Simulation summary

| formula | case | method | remark | result |
|---|---|---|---|---|
| a bilayer of H-WSTe (S-W-Te from the bottom) on H-WSTe (Te-W-S from the bottom) in AbA BaB stacking | sites lettered from the bottom, anions in capitals | LDA | not checked against measurements | interlayer distance between facing atomic planes 2.932 Å; rigid-layer shear (C) mode frequency 14.0 cm^-1; rigid-layer breathing mode frequency 28.3 cm^-1 |
| Ge(100)-(2×1), with one OH and one H on each dimer, and every OH on the same side of the row | reaction O-H* + Si2Cl6 → O-Si(SiCl3)Cl2* + HCl (first ligand exchange; SiCl3 = trichlorosilyl), 1.28 nm² cell | r2SCAN+rVV10 | this method missed its lab check on barriers; a barrierless path may exist; a lower path may exist | barrier height referenced to the adsorbed state 0.28 eV; ΔE‡ measured from the infinitely separated reactants -0.47 eV; ΔE‡_rev (adsorbed products) 0.53 eV; overall kinetic barrier for reaction and desorption (largest cumulative climb between any state and a later one) 0.35 eV |
| reaction CoCp2* → Co(Cp)* + (Cp)* on Co/Si-terminated CoSi(100) precovered with 10.2 H per nm² | periodic surface cell of 1.56 square nanometres | rev-vdW-DF2 | a lower path may have been missed; DFT didn't follow the whole path | Co–C distance in the transition state, breaking bond 2.04 Å; imaginary frequency of the transition state (magnitude, rigid slab) 69 cm^-1; net adsorbate charge at the transition state from Bader analysis 0.41 e; ZPE(TS) − ZPE(reactant state) -0.02 eV |
| wurtzite zinc oxide | Ag dopant on a Zn site neighboring a vacancy on the O sublattice, M_tot = 1 μ_B at q = +2, M_tot = 0 μ_B at q = +1 | HSE | one vibration describes it poorly; such values missed their lab check | effective phonon energy at charge +2, +2/+1 configuration coordinate 11 meV; mean number of phonons emitted (Huang–Rhys factor) on relaxing in charge state +1 from the charge +2 geometry 64; effective phonon energy at charge +1, +2/+1 configuration coordinate 13 meV; emission FWHM at 0 K for electron capture in charge state +2 0.33 eV |
| the aqueous cleavage of the Ge-Ge bond of GeH2-Ge on an edge of a ten-atom cage cut from germanium and capped with H, as on a (100) face (a cluster model of germanium) by HF2⁻ | 3 further explicit waters, etchant at 1 mol/L, direct path with no adduct | LC-ωPBE-D3(BJ)/SMD//B3LYP-D4 | this method missed its lab check; rough, as its top isn't a saddle; ωB97M-V's barriers for Ge and SiGe are far above those from measured etch rates | activation free energy at 25 °C (largest rise from the reactants or any earlier minimum) 172.9 kJ/mol; lg(k/s⁻¹) per bond from Eyring theory at 25 °C and c(etchant) = 1 mol/L -17.5 |
| SiO2(101) (α-cristobalite, 4.9 single silanols/nm²) | band of the rock of CH2 bonded to C and N (mixed with the C-C stretch of CH2 bonded to C and N; the 3rd highest in wavenumber of 4 such; one mode per cell) at the reacting site after the step O-H* + SiMe3(NC4H8) → O-SiMe2(NC4H8)* + CH4, slab model with a cell area of 1.6 nm² | rev-vdW-DF2 | not checked against measurements; the product may have lower forms | IR intensity per cell with the field normal to the surface 4.9 km/mol |
| substitutional Zn on the Ta site in amorphous Ir45Ta55 | site average | r²SCAN | not checked against measurements; a learned potential made the glass; only 2 sites gave a value | substitutional defect formation energy (bulk Zn and bulk Ta reservoirs) 0.37 eV |
| hydroxylated monoclinic ZrO2(-111) surface (4.5 bridging OH/nm²) | C atom (bonded to H and 2 C, and to Zr of the surface) of intact adsorbed MgCp2, surface coverage 0.75 nm⁻² | r2SCAN on r2SCAN+rVV10 geometries | partly dissociated, with a bond stretched by over 18%; a bond of the surface opens | ground-state partial charge on C from Bader analysis -0.34 e; final-state partial charge on C from Bader analysis, including the charge of the core hole -1.31 e; core-hole-induced increase in the adsorbate's Bader electron count (overestimates CT) 0.18 |